| Formula | Functional | Smallest Hf-Hf interatomic spacing [angstrom] | Shortest Hf-O distance [angstrom] | Smallest O-O interatomic spacing [angstrom] |
|---|---|---|---|---|
| (-211) twin boundary of monoclinic HfO₂ | r2SCAN | 3.18 | 2.00 | 2.45 |